Simulation summary

B3LYP-D4/C-PCM run on third transition state in the aqueous cleavage of the Si-N bond of Si(NH2)3-NHSiH3 (a cluster model of silicon nitride) by HF with H3PO4, 3 further explicit waters, etchant at 1 mol/L, its parts already together, associative path; at this point: Si-O forms finished: silicon–nitrogen separation along the bond to the leaving group = 1.724 Å, absolute value of the imaginary frequency = 87 cm-1, Si···O distance for the bond being formed = 2.658 Å, angle between the incoming and leaving groups at the reaction center = 80 degrees
B3LYP-D4/C-PCM run on fifth intermediate in the aqueous cleavage of the Si-N bond of Si(NH2)3-NHSi(CH3)3 (a cluster model of SiCN) by acid hydrolysis with H3O⁺, 3 further explicit waters, etchant at 1 mol/L, associative path; at this point: adduct finished: silicon–nitrogen separation along the bond to the leaving group = 1.974 Å, Si–O bond distance (new bond) = 1.666 Å, entering group–reaction centre–leaving group bond angle = 89 degrees